Simulation summary

Calculations on I2P2SbTa (#187) (0.5 GPa) with PBE+D3(BJ) yield a lattice parameter along the a axis of 3.811 Å, a unit-cell parameter c of 12.47 Å, a D_calc of 6.547 g/cm3, an average nearest-neighbor distance of 2.769 Å, a shortest Ta–neighbor distance in the first coordination shell of 2.486 Å and a maximum first-shell Ta–neighbour separation r_max of 2.486 Å.

With optB88-vdW, we obtain for alpha-magnesium dichloride (#166) a GH of 12.77 GPa, a Hill-averaged Young's modulus of 32.50 GPa, an elastic constant C11 of 68.69 GPa, an elastic constant C12 of 16.94 GPa and an elastic constant C13 of 9.20 GPa.

Calculations on B2C2Cd3Sn3 (#187) (+0.8% (0001) biaxial strain) with PBE yield an energy difference ΔE with respect to the unstrained lattice of 1.185 meV/atom and an average in-plane stress (tensile positive) of 1.319 GPa.

With r2SCAN+D3(BJ), we obtain for AgBaNaSe4Sn (#5) a calculated direct band gap of 1.566 eV.

With PBEsol, we obtain for ordered W0.75Mo0.25O3 (#99) (-0.75% (001) biaxial strain) a lattice parameter along the a axis of 5.281 Å, a unit-cell parameter c of 7.932 Å, a D_calc of 6.302 g/cm3, an average nearest-neighbor distance of 1.818 Å, a shortest Mo–neighbor distance in the first coordination shell of 1.729 Å and a maximum first-shell Mo–neighbour separation r_max of 1.883 Å.

With PBE, we obtain for an ultrathin sheet of CdCl6Ge (cell parameters taken from CdSiCl6) an electron affinity χ of 5.19 eV.

With PBE+U, we obtain for CsMn2O3 (#166) a magnetization M of 1.33 μB/atom.

Calculations on C15 Ir2Sr (+1% (001) biaxial strain) with MACE-MPA-0 (machine-learned potential) yield an energy difference ΔE with respect to the unstrained lattice of 2.538 meV/atom and an average in-plane stress (tensile positive) of 2.069 GPa.

Calculations on CuSbPCl (P3m1) (-2.25% biaxial strain in the (0001) plane) with LDA yield a volume of 19.5 Å3/atom.

Calculations on bismuth(III) selenide (#62) (biaxially strained by -4.5% in the (010) plane, cell otherwise fixed) with PBE+D3(BJ) yield an average nearest-neighbor distance of 2.810 Å, a shortest Bi–neighbor distance in the first coordination shell of 2.770 Å and a maximum first-shell Bi–neighbour separation r_max of 3.212 Å.

With PBEsol, we obtain for ScGa2AlN4 (P-42m) a D_calc of 4.689 g/cm3, an average nearest-neighbor distance of 1.942 Å, a lattice parameter along the a axis of 4.579 Å, a unit-cell parameter c of 4.516 Å and an average distance from the Sc site to its 4 nearest neighbors of 2.052 Å.

Calculations on IrMn3N (#115) (-1.6% [100] uniaxial strain) with PBE yield a magnetization M of 0.00 μB/atom.